Simulation summary

Calculations on PtPdSn4 in P4/mmm, no. 123 with DFT (r2SCAN) yield a lattice constant a of 4.583 Å, a lattice constant c of 6.507 Å, a density of 9.434 g/cm³ and a mean distance to the nearest neighbour of 2.810 Å.